First-principles data

H solute atom in the Σ7 (321)/[-111] symmetric tilt GB in face-centred cubic Cu, interstitial site of lowest energy, 1 impurity atom per 0.96 nm²
functional: r²SCAN
remark: this method missed its lab check
E_seg relative to an interstitial site in bulk Cu (negative if bound): -0.16 eV

CO2 adsorbate on Si(111) with a complete Si–CH3 termination layer, 0.87 intact molecules per nm²
functional: r²SCAN+rVV10
remark: at best metastable, as a reacted form is lower in r2SCAN+rVV10
closest-contact distance between adsorbate C and surface H atoms not bonded to each other: 2.71 angstrom
largest Δd(C-O) on adsorption: 0.001 angstrom

Zn_Rh defect 4.3 Å beneath the Al/Rh-terminated (110) surface of RhAl
functional: r²SCAN+rVV10 on rescaled rev-vdW-DF2 geometries
remark: the same calculation in rev-vdW-DF2 missed its lab check on pure metals
Zn-for-Rh substitution energy vs. solid zinc and rhodium: 2.71 eV

indium gallium zinc oxide (ZnInGaO4) (No. 160), Mg_In defect, dopant-favourable growth limit, (Δμ_Mg, Δμ_In) = (-4.85, -2.98) eV with respect to the elements
functional: r²SCAN with HSE06 band edges
remark: not checked against measurements
charge-state +1 formation energy (E_F at the VB maximum): 2.13 eV
charge-state -1 formation energy (E_F at the VB maximum): 2.77 eV
defect formation energy at mid-gap: 1.26 eV

Rh6Sn4B (No. 194), geometry optimized at the r²SCAN level
functional: r²SCAN + Boltzmann transport with a constant mean free path
remark: not checked against measurements
transverse ordinary magnetoresistance Δρ/ρ_0 (three-axis mean, B × mean free path = 100 T·nm): 1.1 %
transverse ordinary magnetoresistance Δρ/ρ_0 (three-axis mean, B × mean free path = 1000 T·nm): 44 %
three-axis-averaged longitudinal orbital magnetoresistance at Bλ = 100 T·nm: 0.42 %
three-axis-averaged longitudinal orbital magnetoresistance at Bλ = 1000 T·nm: 14 %

the aqueous cleavage of the Ge-O bond of Ge(OH)3-OSiH3 (a cluster model of SiGe's oxide) by NH3, 3 further explicit waters, etchant at 1 mol/L, associative path
functional: PBE0-D3(BJ)/SMD//B3LYP-D4
remark: this method missed its lab check
relative Gibbs energy of intermediate 3 (adduct, 25 °C, separated reactants = 0): 56.8 kJ/mol
Gibbs free energy of the product complex relative to the separated reactants at 25 °C: 19.4 kJ/mol

O-site N in amorphous In-Ga mixed oxide ([In]:[Ga] = 2:1), O site originally coordinated by Ga (1.90 Å) and three In (2.14, 2.20 and 2.43 Å)
functional: DD-PBE0
remark: a learned potential made the glass; not checked against measurements, and a related check on crystals missed; one site in one model
(-1/+1) CTL below the CBM: 0.92 eV
(-1/+1) CTL above the VBM: 2.30 eV

scission of chemisorbed SiH into H and Si adatoms on Si-terminated NiSi2(111)
functional: r²SCAN+rVV10//rev-vdW-DF2
remark: the same calculation in rev-vdW-DF2 missed its lab check; no saddle, and the path may rise further
ΔE_max of the proposed path vs. adsorbed reactant: 0.19 eV

single Zn atom on Se-deficient freestanding monolayer 1T-PtSe2, one Se atom removed from the top surface
functional: rev-vdW-DF2 on r²SCAN+rVV10 geometries
remark: the same calculation in r2SCAN+rVV10 missed its lab check
E_b at the lowest-energy site, relative to the free atom (positive = bound): 1.25 eV
relative energy of the permeation transition state (reference: isolated atom): 0.19 eV
energy of the lowest-energy site referenced to the adatom on the pristine sheet: -1.27 eV
energy at the top of the pass-through path measured from the adatom state on the pristine monolayer: 0.17 eV

gaseous CFBr3⁻, doublet, anion of: tribromofluoromethane
functional: ωB97X-D3(BJ)
C–F interatomic distance: 1.340 angstrom
minimum C–Br distance between central atom and ligand: 1.960 angstrom
longest C–Br distance from the central atom to a ligand: 2.574 angstrom
min ∠Br-C-Br: 110 °
largest ∠Br–C–Br: 114 °
smallest Br–C–F bond angle: 104 °

MoCl + O⁻ channel of DEA to gaseous MoOCl
functional: B2GP-PLYP-D3(BJ)//ωB97X-D3(BJ)
remark: not checked against measurements
thermodynamic threshold energy at 0 K: 5.03 eV

Mo(111) with adsorbed CH2CC
functional: rev-vdW-DF2
remark: this method missed its lab check
ΔE_form (ref. CH4(g) and H2(g)): 2.07 eV